{"formula": "gallium nitride", "case": "Zn substituting for Ga (ZnGa), charge 0, spin 1/2, about Cs symmetry, nucleus: N with 3 Ga at 1.94 to 1.95 Å and 1 Zn at 2.15 Å, with the most spin", "xc": "hybrid DFT (HSE06)", "principal ¹⁴N hyperfine value (smallest in size) [MHz]": -3.69, "principal ¹⁴N hyperfine value (middle in size) [MHz]": -3.73, "principal ¹⁴N hyperfine value (largest in size) [MHz]": 63.0, "core-polarization part of the isotropic ¹⁴N hyperfine coupling [MHz]": -22.8}